Computed values

bixbyite Y2O3, F on the O site neighboring F on the O site, in the q = 0 charge state by DFT-r2SCAN (remark: such values missed their lab check) → O 1s XPS binding energy shift from the pristine host (initial-state approximation, one atom 5.5 Å away from the defect center) 0.21 eV
the gas-phase oxidative addition IrCp + H2O → IrHCp(OH) by transition-state theory with Eckart tunneling on r2SCAN-D4//ωB97X-D3(BJ) (remark: the same calculation in ωB97M-V missed its lab check on rates; needs a change of spin, so may be far slower; another path, which needs no crossing of spins, may set the rate; overstated, as the saddle lies below the reactants; may be far slower at low pressure; strong spin-orbit coupling is left out) → log10(k∞/cm³ molecule⁻¹ s⁻¹) at 100 °C on the singlet surface -9.3, log10(k∞/cm³ molecule⁻¹ s⁻¹) at 200 °C on the singlet surface -9.2, log10(k∞/cm³ molecule⁻¹ s⁻¹) at 300 °C on the singlet surface -9.2, log10(k∞/cm³ molecule⁻¹ s⁻¹) at 400 °C on the singlet surface -9.2
amorphous ternary oxide containing indium and gallium in a mole ratio of 3 to 1, In atom (bonded to 6 O; 3.57 Å from the defect) at interstitial H (charge -1; as H on metal; nearest metals Ga at 1.6 Å, In at 2.3 Å, In at 3.0 Å, Ga at 3.4 Å and In at 3.5 Å) by HSE06 on r2SCAN geometries (remark: such values missed their lab check, which had only other elements; a learned potential made the glass; usually not the lowest form at this charge; includes a lasting rearrangement of the glass) → C_Q(¹¹⁵In) 202 MHz
TiSi2 (space group Cmcm), Zn_i migration, axes a < c < b by optB86b-vdW on r2SCAN geometries (remark: not checked against measurements) → diffusion barrier along [100] 1.55 eV, in-plane migration barrier, (010) plane 1.57 eV, barrier to long-range 3D migration 2.22 eV, solution energy at the highest saddle point, relative to bulk Zn 5.12 eV
gaseous Ir(acac)2, name: bis(acetylacetonato)iridium by binary-encounter-Bethe (BEB) theory on G0W0 levels//ωB97X-D3(BJ) (remark: not checked against measurements) → electron-impact TICS at 50 eV 38.3 Å², electron-impact TICS at 70 eV 40.7 Å², electron-impact TICS at 100 eV 39.9 Å², electron-impact TICS at 200 eV 32.2 Å², electron-impact TICS at 500 eV 19.2 Å², electron-impact TICS at 1000 eV 11.7 Å²
IrAl (space group Pm-3m), vacancy-mediated Au diffusion, substitutional on the Ir site, paired with V_Ir by DFT-r2SCAN (remark: not checked against measurements; the ideal crystal is unstable in this method) → vacancy–solute binding energy, positive for attraction -0.05 eV
amorphous Ga-Zn oxide (Ga:Zn = 2:1), H atom (neighbours Ga at 1.69 Å (which has 2 O), Zn at 1.83 Å (4 O); nearest O at 2.58 and 2.77 Å) at an O vacancy holding one H (charge 0; as H on metal; the missing O was bonded to 2 Ga and 1 Zn; nearest metals Zn at 1.7 Å, Ga at 2.1 Å, Ga at 2.5 Å, Ga at 3.0 Å and Ga at 3.2 Å) by HSE06 on r2SCAN geometries (remark: not checked against measurements; a learned potential made the glass; it may ionize in a larger cell; this form is never the stable one in HSE06) → isotropic part of the ¹H hyperfine tensor 103 MHz, ¹H hyperfine interaction along the principal axis of weakest coupling 96.0 MHz, ¹H A-tensor principal value (middle by absolute value) 98.0 MHz, ¹H hyperfine interaction along the principal axis of strongest coupling 114 MHz
aqueous oxidation of the Si-Si bond of SiH-Si at a corner of a ten-atom cage cut from silicon and capped with H, as on a (111) face (a cluster model of silicon) by H2SO5, concerted oxidation pathway, 3 extra explicit waters, 1 mol L⁻¹ pre-associated etchant by ωB97M-V/SMD//B3LYP-D4 (remark: this method missed its lab check) → largest free energy barrier at 25 °C measured from the reactants or any preceding minimum 141.9 kJ mol⁻¹, base-10 logarithm of the per-bond Eyring rate in s⁻¹ at 25 °C and a pre-associated etchant concentration of 1 mol L⁻¹ -12.1
reaction Rh(MeCp)(chd)* → Rh(cyclo[CH2CHCHCHCHCH])(MeCp)* + H* on Rh(211) precovered with 7.9 O per nm², 1.78 nm² cell, chd: 1,3-cyclohexadiene by harmonic transition-state theory on rev-vdW-DF2 (remark: this method missed its lab check on clean surfaces' barriers; the layer rearranges into a higher form than its reference, and a lower one may exist; an adsorbate's ring lies on the surface, and has nearly left its metal; the surface itself rearranges; may be too fast, as any rise to the separated fragments isn't counted) → log10 k_fwd (s⁻¹) at 200 °C 1.8, log10 k_fwd (s⁻¹) at 300 °C 3.5, log10 k_fwd (s⁻¹) at 400 °C 4.7
GaSb (space group F-43m), copper interstitial at the Sb-core 90-degree Shockley partial, Burgers vector 1/6⟨112⟩, line along ⟨110⟩, glide plane (111), core structure: glide set, with the double-period reconstruction, one defect per 17.3 Å of line by DFT-r2SCAN (remark: this method missed its lab check in Si; the core shifts or is rebuilt, so it depends on the defects' spacing; includes the potential of a charged line, which depends on the cell) → binding energy to the dislocation (positive = attractive) for a mid-gap Fermi level, charge state -3 at the core and +1 in the bulk 1.17 eV
Pt/W(110), single adatom at a close-packed step by RPBE (remark: the same calculation in r2SCAN+rVV10 missed its lab check on metal adatoms) → adatom binding energy at the foot of the step, relative to the free atom (negative if bound) -6.031 eV
4H-SiC, Fe on the Si site, polytype 4H, Si h-site, defect charge +2, spin 2S = 2, no carrier-phonon scattering, N_def = 1×10²⁰ cm⁻³, orientational average by HSE06 (partly with r2SCAN force constants) + T-matrix and Boltzmann transport (remark: the same calculation in r2SCAN missed its lab check on dopants that give free carriers; the defect's scattering is probably a little low; leaves out scattering by the defect's spin or reorientation; from a small supercell, whose images affect the defect strongly) → κL reduction at 300 K 52 %, 1/κ_defective − 1/κ_pristine at 300 K 2.3 m K/kW
α-cristobalite SiO2(101) with 4.9 single silanols per nm², band of the Si-O stretch of OH bonded to Hf and Si (one mode per cell) at the reacting site after the step O-HfCl3* + MeOH → O-HfCl2(OMe)* + HCl (earlier: HfCl4 binds at O-H and loses Cl as HCl), 1.6 nm² cell by DFT-PBEsol (remark: the product may have lower forms) → average length of the bonds undergoing the stretching vibration 1.680 Å
Si vacancy near the interface of nitrided SiO2 on Si0.75Ge0.25(110) strained to Si, 2.7 Å from interface 1 on the Si0.75Ge0.25 side, at a site with 2 Ge and 2 Si nearest neighbours by DFT-HSE06 (remark: one site in one model; its rebonding leaves an atom further out short of a bond) → total spin magnetisation in charge state +2 0.00 μ_B, shortest distance between neighbouring atoms across the vacancy, Si-Ge, charge state +2 2.41 Å
polar orthorhombic (Pca21) HfO2 with La on 6.25% of the cation sites and compensating vacancies on 1.56% of the O sites, with the dopants filling adjacent cation planes in turn, normal to the polar phase's b axis, stress-free, Hf30La2O63 cell, lowest unconstrained path found for polarization reversal in 32 formula units by r2SCAN+rVV10 → volume per cation site at the transition state 33.99 Å³, calculated energy gap (at the transition state) 4.48 eV
wurtzite AlN, native N interstitial, M_tot = 2 μ_B at q = +1, M_tot = 1 μ_B at q = 0 by DFT-r2SCAN → total mass-weighted distortion ΔQ (+1/0) 2.08 amu^½ Å, largest shift in atomic position between the relaxed +1 and 0 charge states 0.38 Å